Within r2SCAN on HSE06 geometries, an Ir atom occupying an Al lattice site (IrAl) in AlN (charge -2, spin 1, about C3v symmetry, nucleus: Al with 4 N at 1.84 to 1.92 Å, 2.76 Å from the atom with the most spin, mean of 3 alike) (remark: the isotropic part lacks core polarization) is found to have an isotropic ²⁷Al HFCC of -0.93 MHz and a ²⁷Al anisotropic hyperfine constant b (A∥ = a + 2b) of 0.63 MHz. Within r2SCAN on HSE06 geometries, a Li atom occupying an Al lattice site (LiAl) in α-Al2O3 (charge -1, spin 1/2, about C1 symmetry, nucleus: Al with 6 O at 1.86 to 1.95 Å, 1.92 Å from the atom with the most spin) (remark: the isotropic part lacks core polarization) is found to have an isotropic ²⁷Al HFCC of -16.3 MHz and a ²⁷Al anisotropic hyperfine constant b (A∥ = a + 2b) of 0.79 MHz.